First-principles data

Calculations on a Ga atom (neighbours O at 1.81, 1.82, 1.87 and 1.87 Å; nearest metal In at 3.00 Å) in amorphous In-Ga-Zn oxide (In:Ga:Zn = 3:1:1) (defect-free, quenched sample 3) with r²SCAN (remark: not checked against measurements; a learned potential made the glass) yield a Ga 1s XPS binding energy shift (initial-state approximation) referenced to the mean of all Ga sites in the defect-free film of -0.07 eV.

With r2SCAN+rVV10, we obtain for a surface Si atom (bonded to 3 N, and to O of the adsorbate; 1.4 Å below the adsorbate-free surface's top heavy atom) beside reacted CF3COOH (split into C2F3O2 (on Si) and H (on N)) on amorphous Si$_3$N$_4$ slab terminated by NH$_2$ (4.3 nm⁻²) and NH (4.3 nm⁻²) (coverage 0.86 × 10¹⁴ cm⁻²) (remark: one small patch, and a learned potential made the glass; the surface is metastable, as it has a lower form; other products may be lower) a smallest bonded Si–N distance of 1.69 angstrom, a largest bonded Si–N distance of 1.73 angstrom and a bond length between surface Si and adsorbate O of 1.73 angstrom.

With r2SCAN+rVV10//rev-vdW-DF2, we obtain for the elementary step *BOC(CH$_3$)(CHC(CH$_3$)(O)) → *acac + *B over Mo(321) (acac: acetylacetonate) (remark: not checked against measurements) a reaction energy for separately adsorbed reactants and products of -0.30 eV.

With HSE06 on r2SCAN+rVV10 geometries, we obtain for a substrate-free HfO$_2$ film 6 cation layers thick, cut parallel to the (010) plane of the monoclinic P21/c crystal (bare slab, in-plane cell relaxed, areas from the unrelaxed cell) (remark: not checked against measurements; the k-mesh can miss a band edge) an ionisation potential averaged over the two faces of 9.18 eV, an electron affinity averaged over both surfaces of 3.62 eV and a computed bandgap energy (counting any surface states) of 5.57 eV.